When thermal ALD of Rh on Rh(111) from RhF6, then CH3OH (doses: 10 Pa for 2 s then 100 Pa for 10 s, with 5 s purges) is calculated with a mean-field microkinetic model on r2SCAN+rVV10//rev-vdW-DF2 (worse than guessing on published processes) (remark: this model missed its lab check; saturation is unsure, as dense layers rebuild the surface; the slab's lower magnetic state isn't used; the window has gaps; near this end, may be a numerical spike; near this end, the outcome rests on a by-product's vapour pressure, which is very unsure), the ALD window lower temperature limit, 50–400 °C scan is 175 °C.